Computed values

At the r²SCAN+rVV10 level, the ligand transfer F* + SiHCl(CH3)2 → H* + SiFCl(CH3)2, which hands H to a top Ga atom (originally bonded to 3 F and 2 O) on fluorinated beta-Ga2O3(010), 11.6 F/nm² (1.37 nm² cell) (remark: not checked against measurements; the surface is metastable, as it has a lower form) shows an energy of adsorption before the reaction step (negative if bound) of -1.04 eV, a net reaction energy including product desorption, relative to the separated reactants of -0.50 eV, a ΔE_rxn (separated reactants → adsorbed products, before desorption) of -1.49 eV and an E_des(product) of 0.99 eV. At the transition-state theory on HSE06-D3(BJ)//r²SCAN+rVV10 level, the reaction PH3 → PH2* + H* on clean silicon (100) surface with p(2×2) ordering of buckled dimers (1.18 nm² cell, gas at 10 Pa) (remark: r2SCAN+rVV10 missed its lab check on sticking probabilities; a by-product's leaving isn't counted; a lower path may exist; the product can fall back, so it assumes a further step that takes 1 s) shows a log10 of the net rate per site in s⁻¹ at 150 °C, ignoring competing reactions of 4.6, a log10 of the net rate per site in s⁻¹ at 250 °C, ignoring competing reactions of 4.6, a log10 of the net rate per site in s⁻¹ at 350 °C, ignoring competing reactions of 4.5 and a log10 of the net rate per site in s⁻¹ at 450 °C, ignoring competing reactions of 3.7. At the BEEF-vdW on rescaled rev-vdW-DF2 geometries level, substitutional As at the Ru site 2.1 Å below the Al/Ru-terminated RuAl(110) surface (remark: the same calculation in rev-vdW-DF2 missed its lab check on pure metals) shows a formation energy of substitutional As at the Ru site relative to AsH3(g) − 3/2 H2(g) and Ru(s) of 0.20 eV and an energy change on moving the impurity to this site from an equivalent site 4.2 Å below the surface of -0.46 eV. According to optB88-vdW//rev-vdW-DF2, the dissociation of adsorbed CH3C(CH3)(O)N into adsorbed CH3C(CH3)O and N on Cu(111) (remark: the same calculation in rev-vdW-DF2 missed its lab check; the top lies below the separated reactants or products) has an energy barrier for the surface reaction from the adsorbed initial state of 0.69 eV. According to RPBE on r²SCAN geometries, Cu-site Na (NaCu) in tetragonal CuAl2 (space group #140) (rich limits set by the pure elements or spontaneous vacancies, ignoring other compounds) (remark: not checked against measurements) has a solution energy of Na under Cu-rich conditions, relative to bulk Na of 2.87 eV and a solution energy of Na under Al-rich conditions, relative to bulk Na of 2.42 eV. At the transition-state theory on r²SCAN+rVV10 level, the reaction [C4H7O]* + Ru(PhEt)(Et-chd) → [C4H7O]Ru(PhEt)* + Et-chd (Ru(PhEt)(Et-chd) = (1-ethyl-1,4-cyclohexadiene)(ethylbenzene)ruthenium) at a full inhibitor layer of butanal (bound by butanal → C4H7O* + ½ H2; 5.6 per nm²), less one molecule per cell, on clean TiN(100) (1.78 nm² cell, gas at 10 Pa) (remark: not checked against measurements; from a constrained structure, not a true saddle; the true top may be higher; with estimated vibrations) shows an Arrhenius activation energy of the reaction from the adsorbed state at 250 °C of 2.81 eV, a log₁₀ of the Arrhenius prefactor for the surface reaction starting from the adsorbed state, in s⁻¹, at 250 °C of 13.9, a log k (base 10, k in s⁻¹) for the surface reaction from the adsorbed state at 250 °C of -13.2 and a log10 of the reactive sticking probability at 250 °C of -26.1. At the scalar-relativistic Hartree-Fock level, a free pair of neutral lanthanum and mercury atoms (lowest electronic state found, head-on collision, by centre-of-mass energy) (remark: not checked against measurements) shows a classical turning point at 1000 eV of 0.787 angstrom and a classical turning point at 3000 eV of 0.579 angstrom. At the transition-state theory on ωB97M-V//PBE0-D3(BJ) with Lindemann falloff level, the gas-phase reaction Ni(Me-amd)2 → Ni(CH3NC(CH3)NCH2) + HMe-amd (HMe-amd: N,N'-dimethylacetamidine, Me-amd: N,N'-dimethylacetamidinate) (remark: this method missed its lab check on main-group rates; the saddle lies below the separated products; unsure, as CCSD(T) disagrees; spin-contaminated; a ground state's spin is unsure; a bond opens before this saddle, over an unknown barrier) shows a lg(k_upper / s⁻¹) at 300 °C, 100 Pa of N2 of -7.4.